First-principles data

compound & case & method & remark & result \\
\hline
clean Mo(110) surface & reaction [CH3S]* + MoCl5 → Cl* + [CH3S]MoCl4 at a full inhibitor layer of methanethiol (bound by MeSH → CH3S* + ½ H2; 7.8 per nm²), 1.54 nm² of surface per supercell & rev-vdW-DF2//r²SCAN+rVV10 & not checked against measurements; from a constrained structure, not a true saddle & transition-state energy (relative to the separated reactants) -0.13 eV \\
clean Ru(0001) surface & reaction Hf(NEtMe)4 → C12H31HfN4* + H* (by C-H scission; Hf(NEtMe)4 = tetrakis(ethylmethylamido)hafnium) at a full inhibitor layer of bis(dimethylamino)dimethylsilane (bound by SiMe2(NMe2)2 → SiC6H17N2* + ½ H2; 1.9 per nm²), less one molecule per cell,, 1.57 nm² of surface per supercell & r²SCAN+rVV10 & not checked against measurements & transition-state energy (relative to the separated reactants) -0.57 eV; activation barrier (from the adsorbed state) 0.86 eV; shift of the transition-state energy by the inhibitor (inhibited less uninhibited surface, each at its best site) 2.89 eV; reaction energy (from the separated reactants to the adsorbed products) -1.43 eV \\